We ran DFT (r2SCAN) on Ca3LaPt8 in R3m, no. 160 and found that its modulus of rigidity is 61.8 GPa, its elastic modulus (E) is 163 GPa, its Poisson's ratio is 0.32, its theoretical density is 13.2 g/cm^3, its hydrostatic bulk modulus is 149 GPa and its elastic anisotropy (universal index) is 0.27. We ran DFT (r2SCAN) on Sr3Sn5 in Cmcm, no. 63 and found that its avg. Im ε_inter for λ from 800 to 2500 nm is 24.